ωB97X-D3(BJ) predicts that the transition state of the gas-phase protolysis Ru(EtCp)(dmpd) + N2H4 → Ru(NH2NH)(EtCp) + Hdmpd (singlet path; Hdmpd: 2,4-dimethyl-1,3-pentadiene, dmpd: 2,4-dimethylpentadienyl) has a magnitude of the imaginary frequency of 1087 cm-1 and a total Hirshfeld charge on the first reactant's atoms of 0.07 e.